First-principles data

1. CsKPuBr₆ in Cc: r2SCAN+U ΔEf -1.84 eV/atom
2. BaIr2B2 in I4/mmm: r²SCAN unscreened plasma energy of the conduction electrons 3.24 eV, minimum Drude plasma frequency over polarization directions 2.60 eV, first (lowest) plasmon energy 12.37 eV, solar absorptance of an opaque sample 61 %, T_vis of a 10 nm film 40 %, hyperbolic bandwidth 0.00 eV
3. V3MoMn2 in P4/mmm: r²SCAN unscreened plasma energy of the conduction electrons 3.61 eV, minimum Drude plasma frequency over polarization directions 1.43 eV, first (lowest) plasmon energy 12.37 eV, solar absorptance of an opaque sample 39 %, T_vis of a 10 nm film 16 %, hyperbolic bandwidth 0.00 eV
4. ZrNiRhCu in Pmmm: r²SCAN ε2^inter(0.5 eV) 8.8, ε2^inter(0.75 eV) 12, ε2^inter(1 eV) 17, ε2^inter(1.25 eV) 21, ε2^inter(1.5 eV) 32, ε2^inter(2 eV) 46